Computed values

r²SCAN on r²SCAN+rVV10 geometries gives a Pbcn TiO2 (001) slab model (α-PbO2 prototype, 6 cation layers, no substrate) (2×1 slab supercell, top and bottom each binding 2 HF per 50 Å² cell, (hkl) in the 4.5 × 5.5 × 4.9 Å setting) (remark: not checked against measurements; these methods wrongly put other TiO2 phases below rutile) an energy relative to the bulk rutile (P42/mnm) phase and free HF at 0 K of 8.2 meV per cation and an energy of the crystal that it was cut from relative to the bulk rutile (P42/mnm) phase of -19.5 meV per cation.